Simulation summary

Compound & Symmetry & Theory & Remark & Largest atomic moment [μB] & Magnetisation [T] & Size of the spin polarisation at Fermi level [%] & Lead of parallel spins over the best other order [meV per magnetic atom] \\
\hline
ZrMgSb & Pnma & r2SCAN & the magnetic order is undecided & 0.41 & 0.12 & 15 & 5 \\